When the reaction Zr(en)* + 4 F* → Zr vacancy + ZrF4(en)(g) (en = ethylenediamine) at a top Zr atom (originally bonded to 6 F) on beta-ZrF4 (100) (lateral cell area of 1.54 nm²) is calculated with RPBE//r2SCAN+rVV10 (remark: not checked against measurements), the desorption energy of the etching product is 0.66 eV.